Q: What does WC give for the (110) surface of TaRu2In (Fm-3m) (4.5 Å film)?
A: The computed band gap is 0.00 eV.

Task: estimate the vdW-DF2 result for a two-dimensional (2D) nanosheet of hafnium disulfide (HfS$_{2}$).
Answer: electron affinity 5.33 eV

Task: estimate the HSE result for a (1 1 0)-oriented Pt$_{4}$W surface (I4/m, No. 87) (4.4 Å thick).
Answer: density of states within about 0.2 eV of the Fermi energy 0.639 states/eV per atom

Q: What does GGA-PBEsol give for the (11-20) surface of Pd3Au2In2Sn (R3m) (11.1 Å film)?
A: The mean nearest-neighbor separation is 2.688 angstrom, the film thickness t from the outermost nuclear positions is 9.990 angstrom and the shortest interatomic contact is 2.605 angstrom.

Task: estimate the r²SCAN result for Ba$_{2}$CN$_{2}$Br$_{2}$ (C2/m, No. 12).
Answer: atomic volume 26.8 Å³ per atom

Task: estimate the r²SCAN+D3(BJ) result for Se-site P (site 3 of 3) in Ga$_{4}$Se$_{3}$S (Pmc2$_{1}$, No. 26) (site fraction 1/12).
Answer: a 3.726 angstrom, b 6.450 angstrom, length of lattice vector c 15.67 angstrom, mean dopant-site bond length (CN = 3) 2.299 angstrom and ΔV/V (per-atom volumes) -1.391 %

Task: estimate the HLE17 result for Pb-site Rh in rock-salt lead telluride (site fraction 1/16).
Answer: total magnetic moment per cell 1 Bohr magnetons and maximum atom-resolved spin moment 0.605 Bohr magnetons

Task: estimate the GGA-PBEsol result for neutral interstitial P in GaIn$_{2}$P$_{3}$ (P2$_{1}$, No. 4) (24-atom supercell, referenced to the pure elements).
Answer: defect formation enthalpy ΔH$_{f}$ 2.89 eV